Simulation summary

crystal & symmetry & theory & result \\
\hline
NiCuP & #216 & DFT-r2SCAN & ε$_2$ at 0.5 eV excluding the intraband (Drude) term 22; ε$_2$ at 0.75 eV excluding the intraband (Drude) term 5.8; ε$_2$ at 1 eV excluding the intraband (Drude) term 3.0; ε$_2$ at 1.25 eV excluding the intraband (Drude) term 1.5; ε$_2$ at 1.5 eV excluding the intraband (Drude) term 2.0; ε$_2$ at 2 eV excluding the intraband (Drude) term 4.1 \\
C$_{14}$H$_{11}$ClN$_4$O$_2$S & #2 & r2SCAN+rVV10 & electron density-of-states effective mass 6.8 mₑ; N$_C$ (300 K) 4.4e+20 per cm³; CB1–CB2 separation 0.06 eV; effective mass (holes) 17 mₑ; density of states effective mass of holes 14 mₑ; 300 K effective density of valence-band states N$_V$ 1.3e+21 per cm³ \\